IrI2Cl (#12)
functional: derived from perturbation theory for the dielectric response (r2SCAN)
difference between the two highest principal refractive indices: 0.206

YSI (#59)
functional: derived from perturbation theory for the dielectric response (r2SCAN)
difference between the two highest principal refractive indices: 0.093